Computed values

r2SCAN meta-GGA gives WCo$_{2}$Ni$_{2}$Al$_{5}$ [R3m] a DOS within ~0.2 eV of E$_{F}$ of 0.605 states/eV per atom. DFT (PBEsol) predicts that ZrRhCuIn [F$\bar{4}$3m] has a DOS within ~0.2 eV of E$_{F}$ of 0.726 states/eV per atom and a Fermi velocity averaged over the Fermi surface of 3.529 10⁵ m/s. r2SCAN meta-GGA predicts that Ba$_{4}$Co$_{2}$AuZn [P$\bar{6}$m2] (lattice parameters set to Ba$_{4}$Rh$_{2}$AuZn values) has a DOS within ~0.2 eV of E$_{F}$ of 1.227 states/eV per atom, a spin polarization near the Fermi level of -46.28 % and a maximum spin magnetic moment on a single atom of 1.950 Bohr magnetons. r2SCAN meta-GGA predicts that Hf$_{5}$IrIn$_{4}$ [P4/mmm] has a DOS within ~0.2 eV of E$_{F}$ of 0.633 states/eV per atom. r2SCAN meta-GGA predicts that Mg$_{2}$NiGaO$_{6}$ [R3] (lattice parameters set to Mg$_{2}$PtGaO$_{6}$ values) (remark: doubtful: the average over energy may be far from the value at the Fermi level itself, and can even change the other way) has a DOS within ~0.2 eV of E$_{F}$ of 0.547 states/eV per atom. r2SCAN meta-GGA gives Sc$_{4}$PdPt$_{2}$Ga [R$\bar{3}$m] a DOS within ~0.2 eV of E$_{F}$ of 0.518 states/eV per atom, a VRH shear modulus G of 42.87 GPa, a Young's modulus (Voigt–Reuss–Hill average) of 115.5 GPa, an elastic constant C$_{11}$ of 192.5 GPa, an elastic constant C$_{12}$ of 98.14 GPa and an elastic constant C$_{13}$ of 87.84 GPa. TM gives ScMnPt$_{2}$ [P4/mmm] a DOS within ~0.2 eV of E$_{F}$ of 0.354 states/eV per atom, a Fermi velocity averaged over the Fermi surface of 4.608 10⁵ m/s, a spin polarization near the Fermi level of -84.82 % and a maximum spin magnetic moment on a single atom of 3.628 Bohr magnetons. r2SCAN meta-GGA predicts that HfZrW2Si2 [Amm2] (on the lattice of HfTiW2Si2) has a DOS within ~0.2 eV of E$_{F}$ of 0.461 states/eV per atom. DFT (PBEsol) gives FeAu$_{2}$Ga [Fm$\bar{3}$m] (remark: not the ground state) a DOS within ~0.2 eV of E$_{F}$ of 1.123 states/eV per atom, a Fermi velocity averaged over the Fermi surface of 2.798 10⁵ m/s, a spin polarization near the Fermi level of -73.64 %, a maximum spin magnetic moment on a single atom of 2.900 Bohr magnetons, a magnetocrystalline anisotropy per atom (positive favours an easy axis over an easy plane) of 0.000 meV atom⁻¹ and a K$_{MCA}$ (> 0 for an easy axis) of 0.000 MJ/m³. rev-vdW-DF2 gives CuSnZn$_{2}$O$_{4}$ [Imm2] (under 2 GPa pressure) a DOS within ~0.2 eV of E$_{F}$ of 0.266 states/eV per atom. HSE06 hybrid DFT gives PdTe$_{5}$ [C2/m] (+2% (001) biaxial strain, out-of-plane dimension fixed) a DOS within ~0.2 eV of E$_{F}$ of 0.071 states/eV per atom. vdW-DF-C09 predicts that Ba$_{3}$RuO$_{5}$ [Immm] has a DOS within ~0.2 eV of E$_{F}$ of 0.410 states/eV per atom, a spin polarization near the Fermi level of -28.34 % and a maximum spin magnetic moment on a single atom of 0.506 Bohr magnetons. DFT-LDA predicts that Ti$_{2}$MoC$_{2}$ [P$\bar{6}$m2] has a DOS within ~0.2 eV of E$_{F}$ of 0.441 states/eV per atom. DFT (PBEsol) gives Sr2NiAu [P63/mmc] a DOS within ~0.2 eV of E$_{F}$ of 0.745 states/eV per atom, a VRH shear modulus G of 10.44 GPa, a Young's modulus (Voigt–Reuss–Hill average) of 27.86 GPa, an elastic constant C$_{11}$ of 65.81 GPa, an elastic constant C$_{12}$ of 37.14 GPa and an elastic constant C$_{13}$ of 11.75 GPa. DFT (PBEsol) gives VReFe4 [F-43m] (-1% biaxial strain in the (001) plane) a DOS within ~0.2 eV of E$_{F}$ of 1.316 states/eV per atom, a spin polarization near the Fermi level of 23.92 %, a maximum spin magnetic moment on a single atom of 0.965 Bohr magnetons, a magnetocrystalline anisotropy per atom (positive favours an easy axis over an easy plane) of 0.010 meV atom⁻¹, a K$_{MCA}$ (> 0 for an easy axis) of 0.139 MJ/m³ and an element-resolved orbital moment for the most magnetic element of 0.030 Bohr magnetons. DFT-LDA gives WRu$_{5}$Al$_{4}$ [P4/mmm] a DOS within ~0.2 eV of E$_{F}$ of 0.742 states/eV per atom. mBEEF predicts that Sc$_{2}$AsSb [R$\bar{3}$m] (under biaxial strain of +1.5% in the (10$\bar{1}$0) plane) has a DOS within ~0.2 eV of E$_{F}$ of 0.155 states/eV per atom and a Fermi velocity averaged over the Fermi surface of 6.431 10⁵ m/s. r2SCAN meta-GGA gives Mg$_{2}$Ag$_{3}$Cd$_{3}$ [P$\bar{6}$m2] (-0.8% uniaxial strain parallel to [1$\bar{1}$00]) a DOS within ~0.2 eV of E$_{F}$ of 0.295 states/eV per atom, an E$_{strain}$ of 0.433 meV atom⁻¹ and an axial stress under uniaxial loading (tensile positive) of -0.749 GPa. DFT-LDA gives VRh$_{3}$ [Pm$\bar{3}$m] (under biaxial strain of +1.6% in the (001) plane) (remark: doubtful: the average over energy may be far from the value at the Fermi level itself, and can even change the other way) a DOS within ~0.2 eV of E$_{F}$ of 0.640 states/eV per atom. MS1 gives Y3PdNiCuSi3 [P-6] (+2.4% biaxial strain in the (0001) plane) a DOS within ~0.2 eV of E$_{F}$ of 0.296 states/eV per atom. MS2 predicts that YTiPt$_{2}$ [P4/mmm] has a DOS within ~0.2 eV of E$_{F}$ of 0.700 states/eV per atom and a Fermi velocity averaged over the Fermi surface of 4.120 10⁵ m/s. r2SCAN meta-GGA predicts that PtAu$_{2}$Fe$_{4}$ [Cmmm] has a DOS within ~0.2 eV of E$_{F}$ of 0.677 states/eV per atom, a spin polarization near the Fermi level of -62.92 % and a maximum spin magnetic moment on a single atom of 2.924 Bohr magnetons. r2SCAN+D3(BJ) predicts that NbTiMoS6 [P3m1] (remark: doubtful: the average over energy may be far from the value at the Fermi level itself, and can even change the other way) has a DOS within ~0.2 eV of E$_{F}$ of 0.435 states/eV per atom. DFT-LDA predicts that Ag$_{7}$In [Fmmm] has a DOS within ~0.2 eV of E$_{F}$ of 0.288 states/eV per atom. PBEsol+SOC predicts that CrCo$_{2}$Sn [Fm$\bar{3}$m] has a DOS within ~0.2 eV of E$_{F}$ of 0.641 states/eV per atom, a maximum spin magnetic moment on a single atom of 2.233 Bohr magnetons and a largest orbital moment magnitude on any atom of 0.029 Bohr magnetons. r2SCAN meta-GGA predicts that MgIrCuZn [Pmmm] has a DOS within ~0.2 eV of E$_{F}$ of 0.268 states/eV per atom and a Fermi velocity averaged over the Fermi surface of 7.232 10⁵ m/s. LDA (VWN) gives SrCo$_{4}$P$_{3}$ [P4/mmm] a DOS within ~0.2 eV of E$_{F}$ of 0.471 states/eV per atom. TPSS gives chrome carbide [Cmcm] (+2.4% uniaxial strain parallel to [010]) a DOS within ~0.2 eV of E$_{F}$ of 0.713 states/eV per atom. r2SCAN meta-GGA predicts that NpS [Fm-3m] (+0.8% biaxial strain in the (001) plane) has a DOS within ~0.2 eV of E$_{F}$ of 1.859 states/eV per atom, a Fermi velocity averaged over the Fermi surface of 1.603 10⁵ m/s, a spin polarization near the Fermi level of 73.07 %, a maximum spin magnetic moment on a single atom of 3.663 Bohr magnetons, an E$_{strain}$ of 2.266 meV atom⁻¹ and a mean biaxial stress (tension positive) of 1.893 GPa. As measured, unstrained NpS (Fm-3m) has an ordered moment of 0.9 μB (for Np, 4.2 K). DFT (PBEsol) gives Ti2NiSi2 [P4/mbm] (on the lattice of Ti2IrSi2) a DOS within ~0.2 eV of E$_{F}$ of 0.594 states/eV per atom. vdW-DF-C09 predicts that Sc2TiZnN [P4/mmm] (-4.5% uniaxial strain along [001], other dimensions held) has a DOS within ~0.2 eV of E$_{F}$ of 0.624 states/eV per atom. DFT (PBEsol) predicts that CuBi$_{2}$PtO$_{6}$ [R3] has a DOS within ~0.2 eV of E$_{F}$ of 0.468 states/eV per atom, a spin polarization near the Fermi level of -62.12 % and a maximum spin magnetic moment on a single atom of 0.447 Bohr magnetons.